Calculated properties

r2SCAN run on Cd₃SnS₄ in I4̄2m finished: formation enthalpy = -0.60 eV per atom
HSE06 run on Sn₂Rh in I4/mcm, Li_Sn defect, substitution level 1/16 finished: N(E) within ~0.4 eV of E_F = 0.329 states/eV per atom
PET-OMat-S (machine-learned potential) run on NiAsS in Pca21 finished: lowest optical-branch frequency at the BZ center (negative for an imaginary mode) = 114.7 cm^-1
rev-vdW-DF2 run on Mo₂O₂Br₃Cl₅ in P1 finished: formation enthalpy = -1.20 eV per atom
HISS+SOC run on TaCuZn2 in P4mm finished: N(E) within ~0.2 eV of E_F = 0.306 states/eV per atom, mean Fermi velocity ⟨v_F⟩ = 8.307 10⁵ m/s
PBEsol run on TaGdO₄ in P2/c, Nb_Ta defect, substitution level 1/4 finished: unit-cell parameter a = 5.146 angstrom, unit-cell parameter b = 5.469 angstrom, unit-cell edge length c = 5.330 angstrom, average distance from the dopant site to its 6 nearest neighbors = 2.022 angstrom, relative variation of the volume per atom = -0.125 %
SevenNet-l3i5 (machine-learned potential) run on Ag₃Pd₄ in Immm finished: bulk modulus B = 137 GPa
PBEsol run on CoMg₁₅ in P6̄m2, Li_Mg defect (site 5 of 5), substitution level 1/45 finished: N(E) within ~0.4 eV of E_F = 0.525 states/eV per atom, spin polarisation of the electronic states near the Fermi level = -25.23 %, highest spin moment of any atom = 1.063 Bohr magnetons
vdW-DF-cx run on BiAuBaSe₃(001) slab in P2₁/m, 9.1 Å thick film finished: electron affinity = 3.82 eV
DD-RSH-CAM run on AgRbI₂ in I4̄m2, Cl_I defect, substitution level 1/18 finished: theoretical largest eigenvalue gap in the neighborhood of the Fermi level = 4.505 eV, theoretical ε(lowest unoccupied) − ε(highest occupied) = 4.505 eV
PBEsol run on HfTi₂BaO₆ in Pmn2₁, Y_Ba defect, substitution level 1/4 finished: N(E) within ~0.4 eV of E_F = 0.450 states/eV per atom, spin polarisation of the electronic states near the Fermi level = 60.83 %, net spin magnetisation per cell = 8.999 Bohr magnetons, highest spin moment of any atom = 0.727 Bohr magnetons
r2SCAN run on Pd₂MgAs(001) slab in Pnma, 14.0 Å thick film finished: electron work function = 4.52 eV